{"formula": "TiMnO₄", "sg": "#13", "case": "Mn_Ti (q = 0), 24-site supercell, all Δμ = 0 relative to the elemental phases", "xc": "r2SCAN", "remark": "not the ground state", "formation energy [eV]": 4.0}
{"formula": "Ta2TiC2Si", "sg": "I4mm", "case": "neutral Ta vacancy (5-fold site), 30-atom cell", "xc": "SCAN+rVV10", "N(E) within ~0.4 eV of EF [states/eV per atom]": 0.354}
{"formula": "Ba₃Zn₄Ga₂", "sg": "#12", "case": "V_Ga (q = 0), 27-site supercell, all Δμ = 0 relative to the elemental phases", "xc": "PBEsol", "formation energy [eV]": 1.0}
{"formula": "SrCuO2", "sg": "Cmcm", "case": "In substituting for Cu, 1 in 8", "xc": "PBEsol", "N(E) within ~0.4 eV of EF [states/eV per atom]": 0.223}
{"formula": "VRuRhZn", "sg": "F-43m", "case": "(110) surface, 6.3 Å film", "xc": "MACE-MPA-0 (machine-learned potential)", "E_surf [J/m^2]": 1.9}
{"formula": "Ti₄VCrN₆", "sg": "#12", "xc": "r2SCAN", "N(E) within ~0.4 eV of EF [states/eV per atom]": 0.435, "DOS spin polarization near EF [%]": 12.05, "maximum atom-resolved spin moment [Bohr magnetons]": 2.404}
{"formula": "Mg6Si2N", "sg": "Fm-3m", "case": "Cd substituting for Mg, 1 in 48", "xc": "LDA", "N(E) within ~0.4 eV of EF [states/eV per atom]": 0.346}
{"formula": "La₄GeP₂Se", "sg": "#2", "xc": "PBEsol", "N(E) within ~0.4 eV of EF [states/eV per atom]": 0.353}